Si(111) with singly terminated top-layer atoms (5.2 per nm² carrying F instead of H, any others keeping H), recoil ejection of SiF from the surface, 7.459 eV of recoil energy imparted along the outward normal to the entire SiF moiety, attached via 3 Si–Si bonds with its Si lying 1.62 Å beneath the topmost atom, 1.15 nm² simulation cell, 0 K, single run by r2SCAN molecular dynamics -> max atomic displacement (slab atoms, at the time of SiF escape) 0.19 Å
gas-phase dissociation pyrazole⁺ → C3H3N2⁺ (SMILES C1=C[N]N=C1) + H by ωB97M-V//ωB97X-D3(BJ) (remark: not checked against measurements) -> dissociation energy D_0 4.97 eV
a-TiO<sub>2</sub> with an OH site density of 4.1 sites/nm², H2 adsorbed on a full inhibitor layer of butanethiol (bound by BuSH + OH* → C4H9S* + H2O; 2.7 per nm²), in-plane cell area 1.46 nm² by transition-state theory on rev-vdW-DF2//r2SCAN+rVV10 (remark: r2SCAN+rVV10 missed its lab check on layers' densities and losses; one patch of a glass that a learned potential made) -> E<sub>a</sub>(molecular desorption, 250 °C) in the Arrhenius rate law 0.03 eV, log10(k<sub>des</sub>/s⁻¹) for molecular desorption at 150 °C 12.5, log10(k<sub>des</sub>/s⁻¹) for molecular desorption at 250 °C 12.6, log10(k<sub>des</sub>/s⁻¹) for molecular desorption at 350 °C 12.6, log10(k<sub>des</sub>/s⁻¹) for molecular desorption at 450 °C 12.6
a-InZnO (In:Zn = 1:2), O atom (bonded to 3 In and 1 Zn at 2.11 to 2.18 Å), non-defective cell, melt-quench realization 1 by r2SCAN with semicore states (remark: such values missed their lab check; a learned potential made the glass; the sign means little, as η is near 1) -> ¹⁷O C_Q 2.15 MHz
reaction chain-C6* → CCCC* + C2* on Si-terminated MnP-type RhSi(011) (axes b < a < c), chain-C6: a chain of bare carbon atoms by harmonic transition-state theory on optB88-vdW//rev-vdW-DF2 (remark: the same calculation in rev-vdW-DF2 missed its lab check on barriers) -> log10 of the forward rate constant in s⁻¹ at 200 °C -4.1, log10 of the forward rate constant in s⁻¹ at 300 °C -1.0, log10 of the forward rate constant in s⁻¹ at 400 °C 1.1, lg(k<sub>rev</sub>/s⁻¹) at 300 °C, site-normalised, unit coverages 2.7
gas-phase dissociative electron attachment e⁻ + GeH3(NEtMe) → GeH2(NEtMe) + H⁻ by ωB97M-V//ωB97X-D3(BJ) (remark: not checked against measurements) -> thermodynamic energy threshold E<sub>thr</sub> at 0 K 2.57 eV
a free-standing (110) film of 6 cation layers cut from tetragonal (P42/nmc) Hf0.5Zr0.5O2, indexed on a 3.6 × 3.6 × 5.2 Å cell, Hf and Zr in alternate planes, with 1 HF taken up on each face per 26 Å² cell by HSE06 on r2SCAN+rVV10 geometries (remark: not checked against measurements) -> E(parent bulk) − E(monoclinic P21/c bulk) 124.8 meV per cation
bare W(110), tetrakis(dimethylamido)hafnium adsorbed, 1.13 nm² cell by rev-vdW-DF2//r2SCAN+rVV10 (remark: this method missed its lab check on desorption) -> non-dissociative adsorption energy (negative if bound) -3.41 eV
aqueous half-reaction [PtCl2(OH)2(H2O)2] + 2 H⁺ + 2 e⁻ ⇌ [PtCl2(H2O)2] + 2 H2O by LC-ωPBE-D3(BJ)/SMD//B3LYP-D4 with no outer waters (remark: the same calculation in ωB97M-V/SMD missed its lab check; the method's mean absolute error on like measurements is 0.44 V) -> standard-state reduction potential referenced to SHE 1.23 V
gaseous ZrHF2, name: difluorohydridozirconium by ωB97M-V without VV10//ωB97X-D3(BJ) -> permanent dipole moment (PDM) 0.16 D
wurtzite AlN with La on 8.33% of the cation sites, (0001) film at +1% biaxial strain, one quasi-random Al44La4N48 cell, uniform polarization reversal through the layered hexagonal structure by r2SCAN meta-GGA (remark: the same calculation in r2SCAN+rVV10 missed its lab check; real films switch at far lower fields) -> intrinsic E<sub>c</sub> from the steepest slope of the path (forward) 32.6 MV/cm, E<sub>c</sub>,int from the path's maximum slope, backward direction 32.1 MV/cm
surface dissociation step AlH<sub>2</sub>F* + * → AlH<sub>2</sub>* + F* on Al/Ir-terminated IrAl(110) by rev-vdW-DF2 (remark: the saddle has no imaginary mode on a rigid slab) -> breaking Al-F bond distance at the TS 3.26 Å, q<sub>Bader</sub>(ads) at the TS 0.16 e, ZPVE correction to the forward barrier height -0.02 eV
one Ru atom on free-standing pristine monolayer h-BN, at 2% biaxial tension by rev-vdW-DF2 on r2SCAN+rVV10 geometries (remark: the same calculation in r2SCAN+rVV10 missed its lab check) -> −ΔE<sub>ads</sub> at the most stable site, relative to the free atom 1.33 eV, E<sub>TS</sub> (through-sheet penetration, free atom = 0) 3.70 eV
wurtzite ZnO with Mg on 4.17% of the cation sites, stress-free, one quasi-random Zn46Mg2O48 cell, uniform polarization reversal through the layered hexagonal structure by DFT (PBEsol) -> P<sub>s</sub> = ΔP/2 along the c axis 85.3 μC cm⁻²
the reaction SiClI* → SiI* + Cl* on Si-terminated NbSi2(10-12) by r2SCAN+rVV10//rev-vdW-DF2 (remark: not checked against measurements; a pose with a barely broken bond is lower) -> reaction energy at infinite separation of the adsorbed species -0.95 eV
polar orthorhombic HfO<sub>2</sub> [Pca2<sub>1</sub>], H<sub>i</sub> center, overall spin moment 0 μB when the defect charge is +1, 1 μB when it is 0 by DD-r2SCAN (remark: one charge is never the lowest (negative U); from an extrapolated curve; such values missed their lab check) -> Franck–Condon shift d<sub>FC</sub> in charge state 0, from the geometry of charge state +1 1.45 eV, HR factor, q = 0, starting at the q = +1 geometry 32
gas-phase reaction Sn(iPr)(NMe2)3 + H2O → Sn(NMe2)3(OH) + C3H8 by CCSD(T)//PBE0-D3(BJ) (remark: not checked against measurements) -> reaction enthalpy ΔH<sub>r</sub> at T = 298 K -42.3 kJ/mol
aqueous cleavage of the Si-H bond of Si(OSiH3)3-H (a cluster model of silicon's native oxide) by water (helped by H3PO4), 3 additional explicit water molecules, 1 M etchant, associative mechanism by LC-ωPBE-D3(BJ)/SMD//B3LYP-D4 (remark: this method missed its lab check) -> free energy of activation ΔG<sub>act</sub> (25 °C, max. rise from reactants or any prior minimum) 108.3 kJ/mol, log10 k (Eyring, per bond, k in s⁻¹, 25 °C, 1 M etchant) -6.2
amorphous In-Zn oxide (In:Zn = 1:1), O atom (neighbours Zn at 2.16 Å (which has 4 O), Zn at 2.27 Å (4 O), In at 2.30 Å (5 O), In at 2.35 Å (6 O), In at 2.40 Å (6 O)), defect-free, quenched sample 4, 1 eV broadening, energy scale calibrated to ZnO's measured peak by LAK with a full core hole on r2SCAN geometries (remark: not checked against measurements; a learned potential made the glass) -> X-ray absorption cross-section σ at O K-edge peak 1 of 2 0.83 Mb, O K-edge absorption cross section at the 2nd of 2 peaks 1.18 Mb
reaction CH<sub>3</sub>C(CH)O* + O* → CH<sub>3</sub>C(C)O* + OH* on the Rh(111) surface by rev-vdW-DF2 -> breaking C-H bond distance at the TS 1.43 Å, length of the forming H-O bond in the transition state 1.30 Å, ν‡ (magnitude of the imaginary frequency, fixed slab) 1694 cm^-1, q<sub>Bader</sub>(ads) at the TS -1.11 e, ZPVE correction to the forward barrier height -0.19 eV
h-BN on monolayer WSe2, B atom (bonded to 3 N at 1.44 Å; 5.1 Å into the h-BN from the interface) in a stack by HSE06 ΔSCF on HSE06+D3(BJ) geometries (remark: atoms' shifts narrowly missed their lab check; one small model of the interface) -> core-level B 1s binding-energy shift (relative to the mean line inside the h-BN) 0.00 eV
Al diffusion along the coincidence interface of Cu(111) with C-terminated 3C-SiC(-1-1-1), domain-matched at 13:9 surface unit cells, 13.9° twist, SiC carrying strains of -1.4% and -1.4% by r2SCAN meta-GGA (remark: this method missed its lab check; an idealized interface) -> E<sub>m</sub> of the Al–vacancy complex on Cu sites, ∥ [-101] 0.72 eV, E<sub>m</sub> of the Al–vacancy complex on Cu sites, ∥ [1-21] 0.72 eV
α-cristobalite SiO2(101) with 4.9 single silanols per nm², band of the rock of SiH3 bonded to O (2 modes per cell) at the reacting site before the step O-SiH3* + H2O → O-SiH2(OH)* + H2 (earlier: SiH3(NiPr2) binds at O-H and loses NiPr2 as HNiPr2), 1.6 nm² cell by r2SCAN+rVV10 (remark: not checked against measurements) -> integrated IR absorption intensity per cell, polarised along the surface normal 7.5 km/mol
Ni segregated at the Σ9 (221)[1-10] symmetric tilt grain boundary in fcc Cu, X_Cu substitutional at the GB, distance to GB plane 3.4 Å, one X atom per 0.77 nm² by r2SCAN meta-GGA (remark: this method missed its lab check) -> solute binding energy relative to a substitutional site in bulk Cu, negative if bound 0.02 eV
ZnTe [F-43m], CTB on (111), rotational twin, 2% biaxial compressive strain in-plane by PBEsol on r2SCAN geometries (remark: not checked against measurements) -> fault energy per unit area 6.5 mJ/m²
InGaZnO<sub>4</sub> in a low-density amorphous state at 5.24 g/cm³, O atom (bonded to 2 In and 2 Zn at 1.88 to 2.27 Å), non-defective cell, melt-quench realization 5 by HSE06 on r2SCAN geometries (remark: such values missed their lab check; a learned potential made the glass) -> ¹⁷O C_Q -0.81 MHz
non-crystalline HfF<sub>4</sub>, reaction Hf(acac)3* + F* → Hf vacancy + HfF(acac)3(g) at a top Hf atom (originally bonded to 6 F), 1.39 nm² slab cell by HSE06-D3(BJ)//r2SCAN+rVV10 (remark: not checked against measurements; a state may be metastable; crowded by its periodic images; includes a rearrangement of the surface; one site of one small amorphous model) -> energy required for desorption of the etch product 3.28 eV
a-InZnO (In:Zn = 1:5), Zn atom (neighbours O at 1.95, 2.01, 2.04 and 2.05 Å; nearest metal Zn at 2.78 Å; 2.26 Å from the defect) at an O vacancy holding one H (charge 0; as H on metal; the missing O was bonded to 1 In and 2 Zn; nearest metals In at 1.7 Å, Zn at 2.2 Å, Zn at 2.5 Å, Zn at 2.6 Å and Zn at 3.1 Å) by HSE06 on r2SCAN geometries (remark: not checked against measurements; a learned potential made the glass; the isotropic part lacks core polarization; this form is never the stable one in HSE06) -> isotropic HFCC of ⁶⁷Zn -3.5 MHz, ⁶⁷Zn hyperfine tensor eigenvalue closest to zero -3.3 MHz, intermediate-magnitude principal value of the ⁶⁷Zn hyperfine tensor -3.5 MHz, principal value of A(⁶⁷Zn) with the largest magnitude -3.8 MHz
the reaction SiHN(CH3)2* → N(CH3)2* + SiH* on Si-terminated NiSi2(111) by optB88-vdW//rev-vdW-DF2 (remark: not checked against measurements) -> reaction energy at infinite separation of the adsorbed species -0.01 eV
La<sub>7</sub>Pd<sub>3</sub> [P6<sub>3</sub>mc], DFT-r2SCAN optimised crystal structure by PBEsol + Boltzmann transport with a constant mean free path (remark: not checked against measurements) -> transverse orbital magnetoresistance ratio averaged over three axes for field times mean free path of 100 T nm 4.8 %, transverse orbital magnetoresistance ratio averaged over three axes for field times mean free path of 1000 T nm 130 %, longitudinal Lorentz-force magnetoresistance Δρ/ρ<sub>0</sub> (three-axis mean, B × mean free path = 100 T nm) 2.4 %, longitudinal Lorentz-force magnetoresistance Δρ/ρ<sub>0</sub> (three-axis mean, B × mean free path = 1000 T nm) 41 %
gaseous SiOCl2, name: dichlorooxosilicon by binary-encounter-Bethe (BEB) theory on Hartree-Fock orbitals with an ωB97M-V threshold (remark: not checked against measurements) -> Maxwell-averaged electron ionisation rate coefficient ⟨σv⟩ at T<sub>e</sub> = 2 eV 1.2e-16 m³/s, Maxwell-averaged electron ionisation rate coefficient ⟨σv⟩ at T<sub>e</sub> = 3 eV 1.3e-15 m³/s, Maxwell-averaged electron ionisation rate coefficient ⟨σv⟩ at T<sub>e</sub> = 5 eV 1e-14 m³/s, Maxwell-averaged electron ionisation rate coefficient ⟨σv⟩ at T<sub>e</sub> = 10 eV 6e-14 m³/s
(3-dimethylaminopropyl)dimethylindium adsorbed on hydroxylated wurtzite ZnO(10-10), with 3.0 terminal OH, 3.0 bridging OH and 3.0 H2O per nm², molecular adsorption, coverage 0.75 nm⁻² by HSE06-D3//r2SCAN+rVV10 (remark: not checked against measurements) -> E<sub>ads</sub> (negative for stable adsorption) -0.85 eV